crystal  symmetry  case  theory  remark  result
Fe3As2O8  P-1  +2% biaxial strain in the (001) plane  HSE  -  largest spin moment on one atom 3.557 μB; energy relative to the unstrained cell 4.681 meV/atom; mean in-plane stress, positive in tension 2.990 GPa
C7H7ClO4  P-1  at 0.5 GPa  HSE06+D3(BJ)  doubtful  hole mass (harmonic mean over directions) 4.309 m_e
Mo2WTaS8  Cm  -  rev-vdW-DF2  -  energy of formation -1.1 eV/atom
Sr2FeAsO6  I4/m  spins alternating (110) planes  HSE  -  onset of strong absorption (10 per μm) 4.192 eV; reflectance at 589 nm 15.60 %; refractive index at 589 nm 2.305; extinction coefficient at 589 nm 0.000; refractive index at 193 nm 1.664; extinction coefficient at 193 nm 1.132
Sc2MgTe4  Ama2  -  GGA-PBEsol  -  shear modulus (Hill average) 4.66 GPa; Young's modulus (Hill average) 12.89 GPa; Poisson's ratio (Hill average) 0.383; longitudinal speed of sound in a polycrystal 2.419 km/s; transverse speed of sound in a polycrystal 1.053 km/s
HfLa2MgO6  R3  -  HSE  -  computed band gap 6.4 eV
Pd7NiB4  Cm  -2.4% uniaxial strain along [001]  HSE  -  computed band gap 0.0 eV
Ir2YSi2  P4/nmm  +2.4% uniaxial strain along [001], other dimensions held  GGA-PBEsol  -  density of states within about 0.2 eV of the Fermi level 0.535 states/eV per atom; energy relative to the unstrained cell 7.936 meV/atom; uniaxial stress, positive in tension 6.444 GPa
Pt9MnHf2  I4/mmm  -  r²SCAN  not the ground state  energy of formation -0.9 eV/atom
Ga8Se5S3  P3m1  at 1 GPa  MACE-MPA-0+D3(BJ) (machine-learned potential)  -  volume 23 Å³/atom
PbSnSi4CGe5  R3  -  GGA-PBEsol  -  computed band gap 0.0 eV
BiCuSb  I4mm  -  PET-MAD-S 1.6 (machine-learned potential)  doubtful: it includes the strain energy of another functional's geometry  energy of formation 0.3 eV/atom
Ba4Ni  Pm-3m  -  r²SCAN  -  volume 51 Å³/atom
C8H4I2O2  C2/c  -  DFT-LDA  -  energy of formation -0.1 eV/atom
Pu2C3-type yttrium sesquicarbide  -  +2.4% uniaxial strain along [001]  GGA-PBEsol  -  density of states within about 0.4 eV of the Fermi level 0.359 states/eV per atom; energy relative to the unstrained cell 4.982 meV/atom; uniaxial stress, positive in tension 5.480 GPa
MgZn3Se3Te  P3m1  -  r²SCAN  -  mean electron mass 0.15 m_e
Ni6CoSi7  P4/mmm  -0.5% biaxial strain in the (100) plane  HSE  -  density of states within about 0.4 eV of the Fermi level 0.220 states/eV per atom; energy relative to the unstrained cell 0.241 meV/atom; mean in-plane stress, positive in tension -0.359 GPa
RuCaC  P4/nmm  -  MS-B86bl  doubtful: it includes the strain energy of another functional's geometry  energy of formation 0.1 eV/atom
MgAu3Mn  P2_1/m  -  SevenNet-0 (machine-learned potential)  -  bulk modulus 102 GPa
In3ZnCo4  P4/mmm  -  GGA-PBEsol  -  elastic constant C33 214.1 GPa; elastic constant C44 99.58 GPa; Poisson's ratio (Hill average) 0.313; longitudinal speed of sound in a polycrystal 5.092 km/s; transverse speed of sound in a polycrystal 2.659 km/s; elastic Debye temperature 370.2 K
Mg2MnWO6  P21/c  spins ferromagnetic  GAM  -  computed band gap 1.2 eV
Hg3Cd2S5  R3m  on the lattice of Pb3Cd2S5  EV93  doubtful: the gap is so narrow that the bands may be inverted  hole mass (harmonic mean over directions) 0.578 m_e
Cu4Zn2Pt  R3m  on the lattice of NiZn2Cu4  r²SCAN  -  density of states within about 0.2 eV of the Fermi level 0.305 states/eV per atom
PtTaS2Te2  P3m1  -  r2SCAN+D3(BJ)  -  energy of formation -0.6 eV/atom
Co5NbTi4  P4/mmm  -  SevenNet-0 (machine-learned potential)  without LO-TO splitting  top optical phonon 207 cm-1
Pb2Zr3O8  C2/m  -  r²SCAN  -  hole mass (harmonic mean over directions) 0.803 m_e
Sr2InAg4Ga3  P-4m2  -  r²SCAN  -  density 6.823 g/cm³; mean distance to the nearest neighbour 2.805 Å; lattice constant a 4.514 Å; lattice constant c 11.11 Å; mean distance from the In site to its 4 nearest neighbours 2.773 Å
ZnFe2Si  P4/mmm  +4.5% uniaxial strain along [001], other dimensions held  DFT-LDA  -  orbital moment of the most magnetic element 0.043 μB
Mo4TaSe10  P1  at 4.5 GPa  r2SCAN+D3(BJ)  -  density of states within about 0.4 eV of the Fermi level 0.295 states/eV per atom
Sn2Ta  Fddd  -  r²SCAN  -  energy of formation 0.0 eV/atom
Ga2Ca2O5  Ima2  -1.2% uniaxial strain along [010]  PET-OMAD-S (machine-learned potential)  -  volume 12 Å³/atom
GaMo2C  P-6m2  +1.5% shear strain between [1-100] and [11-20]  GGA-PBEsol  doubtful: the average over energy may be far from the value at the Fermi level itself, and can even change the other way  density of states within about 0.2 eV of the Fermi level 0.560 states/eV per atom